Simulation summary

zincblende Sn$_{0.5}$Ge$_{0.5}$ by GFN1-xTB (tight binding) -> compression modulus 65 GPa
BaSbPO$_{2}$ (P4/mmm) by MACE-MPA-0 (machine-learned potential) -> enthalpy of formation -1.24 eV atom⁻¹
GaScAlInN$_{4}$ (Cm) by DFT (LDA) -> computed bandgap energy 1.80 eV
InAl$_{2}$Sb$_{3}$ (P3m1) by DFT-PBEsol -> harmonic mean of the directional hole effective masses 0.113 m_0
B2 NiAl, +1.6% biaxial (111) strain at constant perpendicular cell length by EAM (force field) (remark: without LO-TO splitting) -> highest Γ-point phonon frequency 319 1/cm
SrAl$_{2}$NbO$_{6}$ (R32) by MACE-MPA-0 (machine-learned potential) -> lowest zone-center optical phonon frequency (negative if imaginary) -281.4 1/cm
Ga3PNSb (P3m1) by DFT-PBE (remark: doubtful) -> N(E) within ~0.2 eV of E$_{F}$ 0.180 states/eV per atom
MnCdTe2 (R3m), spins alternating (0001) planes by DFT-PBEsol -> density 5.456 g/cm³, ⟨d$_{NN}$⟩ 2.716 Å
WCrO$_{6}$ (P4/mmm) by DFT-r2SCAN -> cell parameter a 5.231 Å, c-axis lattice parameter 3.743 Å, density 5.381 g/cm³, ⟨d$_{NN}$⟩ 1.828 Å, d$_{min}$(W–first shell) 1.871 Å, d$_{max}$ from W to its first coordination shell 1.897 Å
PbZn$_{3}$S$_{4}$ (P3m1) by DFT-PBEsol -> density 4.989 g/cm³, ⟨d$_{NN}$⟩ 2.377 Å, cell parameter a 3.845 Å, c-axis lattice parameter 13.82 Å, mean bond length between the Pb site and its 4 nearest neighbours 2.804 Å
Co$_{3}$Ru$_{2}$PtSi$_{3}$ (Amm2) by DFT-PBEsol -> mean atomic volume 12.7 Å^3/atom
ZrWN (Cm) by PET-MAD-S 1.6 (machine-learned potential) (remark: without LO-TO splitting) -> highest Γ-point phonon frequency 620 1/cm